Computed values

amorphous HfO2 film on amorphous SiO2, Hf atom (bonded to 4 O at 1.95 to 2.09 Å and 2 F at 2.11 to 2.24 Å; bonded to the added F; 0.6 Å into the amorphous HfO2 from the interface) at an O vacancy with added 2 F (charge 0; 0.8 Å into the amorphous HfO2 from the interface) in a stack by HSE06 (remark: one small model of the interface; includes a wider rearrangement of the stack) => ground-state IAO charge of Hf 1.70 e
amorphous HfO2 film on amorphous In3GaZn2O8, Hf atom (bonded to 6 O at 1.98 to 2.28 Å; 3.0 Å from the defect's centre; 1.7 Å into the amorphous HfO2 from the interface) at N on O's site with added H (charge +6; 1.2 Å into the amorphous In3GaZn2O8 from the interface) in a stack by HSE06 (remark: one small model of the interface; includes a wider rearrangement of the stack; atoms move off their sites) => ground-state IAO charge of Hf 1.61 e
amorphous HfO2 film on amorphous InGa3Zn2O8, Hf atom (bonded to 6 O at 1.98 to 2.22 Å; 2.0 Å from the defect's centre; at the interface) at an O vacancy with added 2 H (charge +4; 1.0 Å into the amorphous HfO2 from the interface) in a stack by HSE06 (remark: one small model of the interface; includes a wider rearrangement of the stack; the passivant doesn't stay bonded at the defect) => ground-state IAO charge of Hf 1.54 e